Simulation summary

According to HSE06 with spin–orbit coupling, Ag2In2Se3S (C2) has an intrinsic thermopower at 600 K with a scattering rate proportional to the density of states of -972 μV K⁻¹ and an intrinsic thermopower at 900 K with a scattering rate proportional to the density of states of -646 μV K⁻¹.
According to r2SCAN+U, CrMoO6V2 (R3, #146) (temperature: 600 K) has a lattice contribution to the thermal conductivity of 8.4 W/m-K, an isotopically pure lattice thermal conductivity of 8.5 W/m-K, a lattice thermal conductivity of a polycrystal with 100 nm grains of 6.0 W/m-K, a lattice thermal diffusivity of 2.3 mm²/s, an isochoric volumetric heat capacity of 3.65 MJ/(m³ K) and a heat-capacity-weighted anharmonic phonon linewidth as a percentage of frequency of 2.1.
According to HSE06 with spin–orbit coupling, holes in strontium monofluorophosphate (P21/c, #14) (remark: The holes are so heavy that they may hop rather than move in bands, which the calculation assumes) has a maximum power factor divided by relaxation time at 300 K of 9.5 ×10¹⁰ W/(m K² s), a maximum power factor divided by relaxation time at 600 K of 12 ×10¹⁰ W/(m K² s) and a maximum power factor divided by relaxation time at 900 K of 12 ×10¹⁰ W/(m K² s).
At the DFT (r2SCAN) level, BaSnSr (Pnma, #62) shows a mean on-site interatomic force constant (IFC) for Ba of 55 N/m, a mean on-site interatomic force constant (IFC) for Sr of 36 N/m and a mean on-site interatomic force constant (IFC) for Sn of 55 N/m.